Calculated properties

pristine Pd(111), surface Pd atom (bonded to 9 Pd, and to 2 C of the adsorbate; 0.1 Å above the adsorbate-free surface's top heavy atom; one of 2 alike) beside reacted MgCp2 (split into C5H5Mg (on Pd) and C5H5 (on Pd)), surface coverage 0.95 nm⁻²; PBEsol ΔSCF on r2SCAN+rVV10 geometries (remark: its lab check passed, but had no case like this; other products may be lower); Pd 3d5/2 binding energy (referenced to the Fermi level, calibrated to one measured line): 335.70 eV; Pd 3d5/2 relative binding energy (substrate line set to zero): 0.61 eV